Simulation summary

## Si in Fd-3m, cleavage through a sheet of P on Si sites in the (111) plane, 3.9 P per nm² or 1 per 2 primitive cells of the plane, neutral cell, cut between atomic planes 2.36 Å apart, with P on the relaxed surface after cleaving
DFT (r2SCAN) results
Bader charge on P: -1.17 e
nearest P–Si separation: 2.318 Å
height h_P above the highest host surface atom: 0.21 Å
magnetic moment on the P atom: 0.01 Bohr magnetons

## InP (indium monophosphide), beryllium-on-indium substitution adjacent to an oxygen-on-phosphorus substitution, q = +2
DFT (r2SCAN) results
q_Bader(P) for one atom 2.7 Å from the defect center: 0.38 e
avg. Bader charge (2 P sites, 2.9 Å from defect center): -1.12 e
avg. Bader charge (2 In sites, 4.0 Å from defect center): 0.77 e
avg. Bader charge (3 In sites, 4.1 Å from defect center): 0.82 e
q_Bader(In) for one atom 4.3 Å from the defect center: 0.76 e
q_Bader(P) for one atom 4.4 Å from the defect center: -0.80 e

## HfSiO4 (hafnium(IV) silicate) in I41/amd, phosphorus-on-silicon substitution adjacent to a hafnium vacancy, charge -1, atom: P with 4 O at 1.50 to 1.56 Å, part of the defect
DFT (r2SCAN) results
ground-state Bader charge of P: 3.73 e